We ran rev-vdW-DF2 on the band of the O-C stretch of CH3 bonded to O (mixed with the bend of CH bonded to two C and Hf; 2 modes per cell) at the reacting site after the step O-H* + Hf(MeCp)2Me(OMe) → O-Hf(MeCp)2(OMe)* + CH4 on OH-terminated α-cristobalite SiO2(101) with 4.9 single Si-OH groups per nm² (A_cell = 1.6 nm²) (remark: the product may have lower forms) and found that its average length of the stretching bonds is 1.427 Å.